Computed values

Formula	Symmetry	Method	Density of states within about 0.2 eV of the Fermi level [states/eV per atom]
hexagonal GeNi2Ti	P6_3/mmc, no. 194	GAM	0.693